{"compound": "Al₄Ca", "space_group": "I4/mmm, tetragonal", "system": "reconfigured defect derived from C substituting for Al, begun on the 4d Al site", "method": "PBEsol + defect scattering theory", "remark": "not checked against measurements; a host atom left its site as it relaxed; may depend on the cell's size", "direction-averaged residual resistivity per atomic percent in the dilute limit [μΩ cm per at.%]": 59.4}